Calculated properties

compound, symmetry, system, expt., functional, remark, energy of formation [eV/atom]
RuNi5Cu2Al8, Cmmm, -, -, PET-OMat-S (machine-learned potential), -, -0.6
Sn₂SSe₃, #164, "P-3m1 ordered phase, 25% dissimilar pairs", -, LDA, -, -0.4
PbBiSbTe₄, #119, -, -, r2SCAN, -, -0.2
tantalum niobium nitride (Ta₃NbN₄), #156, -, -, r2SCAN, -, -0.9
NaAsNCl, R3m, -, -, r2SCAN+D3(BJ), doubtful: it includes the strain energy of another functional's geometry, -0.5
HgMn2O4, Fddd, -, -, PBE+U, -, -1.6
Ga₃NAs₂, #156, -, -, PBEsol, -, -0.1
InSbSTe₂, #160, -, -, LDA, -, -0.3
InGaPSb, #25, -, -, AM05, doubtful: it includes the strain energy of another functional's geometry, -0.1
Ba2RuSnO6, P4/mmm, -, -, MACE-MPA-0 (machine-learned potential), -, -2.1
Zn2SSe, R3m, -, -, MACE-MPA-0 (machine-learned potential), -, -0.8
barium aluminum tin oxide (BaAl₂SnO₆), #155, -, -, PBE, doubtful: it includes the strain energy of another functional's geometry, -2.3
nickel zinc oxide (Ni₂ZnO₄), #88, -, -, PBEsol, -, -1.0
hexagonal dinickel silicide, -, -, Ni2Si (Pnma): formation enthalpy -140.7 kJ/mol (298 K), r2SCAN, doubtful: it includes the strain energy of another functional's geometry, -0.5
TiMoRu₃Ir₃ intermetallic, #99, -, -, rSCAN, doubtful: it includes the strain energy of another functional's geometry, -0.4
Ga₂PSb, #115, "P-4m2 ordered phase, 50% dissimilar pairs", -, r2SCAN, -, -0.3